DFT results

Formula; Symmetry; System; Functional; Result
PbSi₃Ge₄; #156; -; rMS-RPBEl; density of states N(E) averaged over approximately E_F ± 0.2 eV 0.134 states/eV per atom
Ti2Se; P63/mmc; on the lattice of Ti2Te; DFT (r2SCAN); lowest q = 0 optical phonon frequency ν_opt (minus sign if imaginary) 84.02 cm⁻¹
AsSAt; #11; -; DFT (PBEsol); m_e* 0.15 m₀
tantalum vanadium zinc carbide (TaV₃Zn₂C₂); #156; -; WC; density of states N(E) averaged over approximately E_F ± 0.2 eV 0.515 states/eV per atom